Simulation summary

r2SCAN meta-GGA predicts that Sr3Cu2Cd2P4 (P-3m1) has an E_f of -0.85 eV per atom.
r²SCAN+rVV10 predicts that C38H30S2 (P-1) has a bulk modulus B of 12 GPa.
HSE06 hybrid DFT gives H-LiTa3O8 (Pmma) a calculated E_gap of 3.90 eV.
r²SCAN+rVV10 predicts that AgBSe2 (P-1) has a calculated E_gap of 1.46 eV.
r2SCAN meta-GGA predicts that Ag2PdAlF6 (P-1) has a V_zz at the Ag nucleus of -4.54 ×10²¹ V/m², a (V_xx − V_yy)/V_zz at the Ag site of 0.67, a V_zz at the Al nucleus of -1.10 ×10²¹ V/m², a (V_xx − V_yy)/V_zz at the Al site of 0.74, an Al quadrupolar coupling constant C_Q (absolute value) of 3.89 MHz and a maximum aluminum nuclear quadrupole resonance (NQR) frequency of 1.07 MHz.
r2SCAN meta-GGA gives La3Ni7Zn2 (R-3m) a ρλ product along the least favorable axis of 26.6 ×10⁻¹⁶ Ω m².
r²SCAN+rVV10 gives K6NbAs3O (P213) an energy above hull (E_hull) of 0.0 meV/atom, a cohesive energy of 3.19 eV per atom and a mass per unit volume of 2.86 g/cm³.
r2SCAN meta-GGA predicts that Ti3NbZn2 (P4/mmm) has a d ln M/d ln V of 3.14 and a bulk modulus under hydrostatic loading of 111 GPa.